Simulation summary

Task: estimate the r2SCAN result for In₁₅SnO₂₄ (space group R3̄).
Answer: elastic constant C15 0.7 GPa

Q: What does r2SCAN give for CuPd₃F₉ (space group Cc)?
A: The elastic constant C11 is 58.0 GPa, the elastic constant C12 is 14.7 GPa, the elastic constant C13 is 19.2 GPa, the elastic constant C22 is 48.3 GPa, the elastic constant C23 is 14.3 GPa and the elastic constant C33 is 65.7 GPa.

Task: estimate the r2SCAN result for Cu₆NiGeS₈ (space group F4̄3m).
Answer: elastic constant C11 109 GPa, elastic constant C12 75.1 GPa and elastic constant C44 37.3 GPa

Q: What does r2SCAN give for ZrRhCuAl (space group F4̄3m)?
A: The elastic constant C11 is 206 GPa, the elastic constant C12 is 142 GPa and the elastic constant C44 is 34.4 GPa.

Q: What does r2SCAN give for BiAuO₃ (space group Pbcm)?
A: The elastic constant C44 is 48.0 GPa, the elastic constant C55 is 30.4 GPa and the elastic constant C66 is 35.7 GPa.

Q: What does r2SCAN give for YF₃ (space group Cmcm)?
A: The elastic constant C44 is 32.7 GPa, the elastic constant C55 is 74.1 GPa and the elastic constant C66 is 47.2 GPa.

Task: estimate the r2SCAN result for Y₂PdZn₃Al₄ (space group P4̄m2).
Answer: elastic constant C11 137 GPa, elastic constant C12 55.1 GPa, elastic constant C13 77.0 GPa, elastic constant C33 139 GPa, elastic constant C44 53.8 GPa and elastic constant C66 50.8 GPa

Task: estimate the r²SCAN+U result for gamma-MnO(OH) (space group P2₁/c).
Answer: elastic constant C44 58.9 GPa, elastic constant C55 93.5 GPa, elastic constant C66 69.4 GPa, elastic constant C15 16.6 GPa, elastic constant C25 5.1 GPa and elastic constant C35 48.1 GPa

Task: estimate the r2SCAN result for BaCo₂Ga₉ (space group P6/mmm).
Answer: elastic constant C11 163 GPa, elastic constant C12 60.3 GPa, elastic constant C13 43.1 GPa, elastic constant C33 154 GPa and elastic constant C44 62.6 GPa

Task: estimate the r2SCAN result for SrLa₂In₂ (space group P4/mbm).
Answer: elastic constant C11 67.3 GPa, elastic constant C12 22.2 GPa, elastic constant C13 35.7 GPa, elastic constant C33 42.9 GPa, elastic constant C44 26.0 GPa and elastic constant C66 30.6 GPa

Task: estimate the r²SCAN+rVV10 result for Y2InAs (space group Cmcm).
Answer: elastic constant C44 34.9 GPa, elastic constant C55 73.6 GPa and elastic constant C66 36.7 GPa

Task: estimate the r2SCAN result for Au2AlSn (space group P21/m).
Answer: elastic constant C44 35.9 GPa, elastic constant C55 12.5 GPa, elastic constant C66 44.2 GPa, elastic constant C15 14.6 GPa, elastic constant C25 7.5 GPa and elastic constant C35 -4.3 GPa